We ran rev-vdW-DF2//r2SCAN+rVV10 on the reaction RuCpEt(CO)2 → Ru(C5H5)Et(CO)* + CO* (RuCpEt(CO)2 = dicarbonyl(cyclopentadienyl)(ethyl)ruthenium) at a full inhibitor layer of aniline (bound by aniline → C6H6N* + ½ H2; 1.9 per nm²), less one molecule per cell, on Ru (0001), bare (1.57 nm² supercell) (remark: not checked against measurements) and found that its ETS relative to the separated reactants is -2.54 eV, its activation energy Ea referenced to the adsorbed state is 0.17 eV, its shift of the transition-state energy by the inhibitor, inhibited less uninhibited surface, each at its best site is 0.11 eV and its reaction energy before product desorption, relative to the separated reactants is -3.06 eV.
When the reaction O-H* + Ru(EtCp)2 → O-Ru(EtCp)* + EtCpH (Ru(EtCp)2 = bis(ethylcyclopentadienyl)ruthenium) at a full inhibitor layer of 2,2,6,6-tetramethyl-3,5-heptanedione (enol) (bound by Hthd + OH* → C11H19O2* + H2O; 1.4 per nm²), less one molecule per cell, on amorphous SiO₂ with 4.1×10¹⁴ OH/cm² (1.45 nm² supercell) is calculated with ωB97M-V//r2SCAN+rVV10 (remark: not checked against measurements; one patch of a glass that a learned potential made; the slab has a lower form), the ETS relative to the separated reactants is 0.83 eV, the activation energy Ea referenced to the adsorbed state is 1.94 eV, the reaction energy before product desorption, relative to the separated reactants is -0.11 eV and the ΔE_rxn (separated reactants → separated products) is 1.78 eV.
We ran optB88-vdW//r2SCAN+rVV10 on the reaction Mo(C6H6)2 → C12H11Mo* + H* (by C-H scission, on the surface's metal atoms) at a full inhibitor layer of bis(dimethylamino)dimethylsilane (bound by SiMe2(NMe2)2 → SiC4H12N* + C2H6N*; 1.1 per nm²) on TiN (100), bare (1.78 nm² supercell) (remark: not checked against measurements; a structure isn't fully relaxed; from a constrained structure, not a true saddle) and found that its ETS relative to the separated reactants is 1.19 eV and its shift of the transition-state energy by the inhibitor, inhibited less uninhibited surface, each at its best site is 0.88 eV.
We ran HSE06-D3(BJ)//r2SCAN+rVV10 on the reaction [C5H9O2]* + MoCl5 → Cl* + [C5H9O2]MoCl4 at a full inhibitor layer of pivalic acid (bound by tBuCOOH + NH2* → C5H9O2* + NH3; 3.4 per nm²), less one molecule per cell, on amorphous Si3N4 with 4.3 NH2 and 4.3 NH per nm² (1.16 nm² cell) (remark: not checked against measurements; its edge-sharing tetrahedra may be unusually reactive; its electronic state is in doubt; one patch of a glass that a learned potential made; the slab has a lower form) and found that its ETS relative to the separated reactants is 1.95 eV and its activation energy Ea referenced to the adsorbed state is 3.15 eV.
We ran rev-vdW-DF2//r2SCAN+rVV10 on the reaction [C2H3O2]* + Mo(CO)6 → [C2H3O2]Mo(CO)5* + CO at a full inhibitor layer of acetic acid (bound by AcOH → C2H3O2* + ½ H2; 7.4 per nm²) on W (110), bare (1.48 nm² supercell) (remark: not checked against measurements) and found that its ETS relative to the separated reactants is 1.10 eV, its activation energy Ea referenced to the adsorbed state is 1.41 eV, its reaction energy before product desorption, relative to the separated reactants is 0.33 eV and its ΔE_rxn (separated reactants → separated products) is 0.46 eV.
When the reaction GaMe3 → GaMe2* + Me* (GaMe3 = trimethylgallium) at a full inhibitor layer of aniline (bound by aniline → C6H6N* + ½ H2; 2.6 per nm²), less one molecule per cell, on Mo (110), bare (1.54 nm² supercell) is calculated with r2SCAN+rVV10 (remark: not checked against measurements; from a constrained structure, not a true saddle), the ETS relative to the separated reactants is -2.01 eV.
When the reaction [C5H7O2]* + Mo(MeCp)(CO)2(NO) → [C5H7O2]Mo(MeCp)(CO)(NO)* + CO (Mo(MeCp)(CO)2(NO) = dicarbonyl(methylcyclopentadienyl)(nitrosyl)molybdenum) at a full inhibitor layer of acetylacetone (enol) (bound by Hacac + OH* → C5H7O2* + H2O; 3.6 per nm²) on amorphous Al2O3 with 7.2 OH per nm² (1.11 nm² cell) is calculated with r2SCAN+rVV10 (remark: not checked against measurements; an unconfirmed saddle; one patch of a glass that a learned potential made; the slab has a lower form), the ETS relative to the separated reactants is 1.07 eV and the activation energy Ea referenced to the adsorbed state is 1.71 eV.